Computed values

| formula | space group | system | method | result |
|---|---|---|---|---|
| orthorhombic RbCuHfTe3 | Cmcm, #63 | spin-paired calculation | GGA-PBE | density 6.22 g/cm³; cohesive energy (E_coh) 3.75 eV per atom; Fermi-level density of states 0.07 per eV per atom |
| tetragonal MnAlSi | I4mm, #107 | - | r²SCAN | density 5.13 g/cm³; ΔE vs. competing phases -24 meV atom⁻¹; cohesive energy (E_coh) 4.12 eV per atom |
| monoclinic Li2La3O(BO3)3 | Cm, #8 | - | r²SCAN | density 4.41 g/cm³; ΔE vs. competing phases 89 meV atom⁻¹; cohesive energy (E_coh) 6.49 eV per atom |
| hexagonal Li2Pt | P6/mmm, #191 | - | r²SCAN | density 8.68 g/cm³; ΔE vs. competing phases -66 meV atom⁻¹; cohesive energy (E_coh) 3.50 eV per atom; Fermi-level density of states 0.22 per eV per atom |
| tetragonal RuOCl2F | P42/mnm, #136 | - | r2SCAN+rVV10 | density 3.62 g/cm³; cohesive energy (E_coh) 3.71 eV per atom |
| hexagonal ZnHfN2 | P63mc, #186 | - | r2SCAN+rVV10 | density 9.43 g/cm³; ΔE vs. competing phases -62 meV atom⁻¹; cohesive energy (E_coh) 5.72 eV per atom |
| tetragonal ZrTi2AlSi | I4/mmm, #139 | - | r²SCAN | density 4.70 g/cm³; ΔE vs. competing phases 2 meV atom⁻¹; cohesive energy (E_coh) 5.34 eV per atom; Fermi-level density of states 0.47 per eV per atom |
| monoclinic Nb9O18I10 | C2/m, #12 | spin-paired calculation | r2SCAN+rVV10 | density 4.78 g/cm³; cohesive energy (E_coh) 5.57 eV per atom |
| monoclinic K2FeTiSe4 | P2/c, #13 | - | r²SCAN | density 4.28 g/cm³; cohesive energy (E_coh) 3.74 eV per atom |
| orthorhombic SrLuAgTe3 | Cmcm, #63 | - | r²SCAN | density 6.84 g/cm³; ΔE vs. competing phases 22 meV atom⁻¹; cohesive energy (E_coh) 3.98 eV per atom |
| monoclinic ThCI | C2/m, #12 | - | r2SCAN+rVV10 | density 7.72 g/cm³; ΔE vs. competing phases -103 meV atom⁻¹; cohesive energy (E_coh) 6.23 eV per atom; Fermi-level density of states 0.27 per eV per atom |
| orthorhombic Cs2FeO(PO4) | Ama2, #40 | - | r2SCAN+U | density 3.91 g/cm³; ΔE vs. competing phases 5 meV atom⁻¹ |